{"compound": "O-vacancy defect in a-InGaZnO₄ cooled at 270 K ps⁻¹", "system": "sample #3, 168 atoms", "method": "HSE06 (relaxed in HSE06) + transition-state theory with r2SCAN prefactors", "remark": "a learned potential made the glass; not checked against measurements; corrected for the glass's own relaxation", "log10 of the defect's diffusivity in cm²/s (at 100 °C, Fermi level at the conduction band minimum, with trapping at charge 0)": -23.2, "log10 of the defect's diffusivity in cm²/s (at 200 °C, Fermi level at the conduction band minimum, with trapping at charge 0)": -18.3, "log10 of the defect's diffusivity in cm²/s (at 300 °C, Fermi level at the conduction band minimum, with trapping at charge 0)": -15.2, "log10 of the defect's diffusivity in cm²/s (at 400 °C, Fermi level at the conduction band minimum, with trapping at charge 0)": -13.0}